{"formula": "GaAs (110) surface, bare before adsorption, with 4.4 × 10¹⁴ F atoms/cm² adsorbed", "case": "surface area of 1.35 nm² per cell", "xc": "r2SCAN+rVV10", "remark": "a rebuilt layer, which a real surface needn't reach", "average Bader charge, before surface modification, on surface Ga atoms that receive 2 added F [e]": 0.68, "⟨q_Bader⟩ after modification, surface Ga coordinated by 2 added F [e]": 1.18, "mean Ga–As back-bond length before modification, for back bonds that stay intact, surface Ga bonded to 2 of the added F [angstrom]": 2.415, "mean bond distance from surface Ga carrying 2 added F to its back-bonded As neighbors, intact bonds, after modification [angstrom]": 2.422}
{"formula": "reconstruction of the F-bearing fluorinated (1̄11) facet of m-HfO₂, after HF adsorption (4.6 molecules nm⁻²)", "case": "surface area of 1.31 nm² per cell", "xc": "r2SCAN+rVV10", "remark": "a rebuilt layer, which a real surface needn't reach", "average Bader charge, before surface modification, on surface O atoms that receive 1 added H [e]": -1.31, "⟨q_Bader⟩ after modification, surface O coordinated by 1 added H [e]": -1.26, "mean O–Hf back-bond length before modification, for back bonds that stay intact, surface O bonded to 1 of the added H [angstrom]": 2.080, "mean bond distance from surface O carrying 1 added H to its back-bonded Hf neighbors, intact bonds, after modification [angstrom]": 2.123}
{"formula": "initially clean MgO(100) with 11.4 nm⁻² O exchanged for S", "case": "surface area of 1.41 nm² per cell", "xc": "r2SCAN+rVV10", "remark": "a rebuilt layer, which a real surface needn't reach; the slab may be too thin", "mean Bader charge before the modification, lifted surface Mg bonded to 4 S of the added atoms [e]": 1.74, "mean Bader charge of lifted surface Mg bonded to 4 S from the added atoms, after modification [e]": 1.67}
{"formula": "0.8 HCl/nm² adsorbed on hydroxylated monoclinic ZrO₂(1̄11) with an initial bridging-OH coverage of 4.5 nm⁻²", "case": "surface area of 1.33 nm² per cell", "xc": "r2SCAN+rVV10", "remark": "a rebuilt layer, which a real surface needn't reach", "average Bader charge, before surface modification, on surface Zr atoms that receive 1 added Cl [e]": 2.67, "⟨q_Bader⟩ after modification, surface Zr coordinated by 1 added Cl [e]": 2.64, "mean Zr–O back-bond length before modification, for back bonds that stay intact, surface Zr bonded to 1 of the added Cl [angstrom]": 2.177, "mean bond distance from surface Zr carrying 1 added Cl to its back-bonded O neighbors, intact bonds, after modification [angstrom]": 2.154}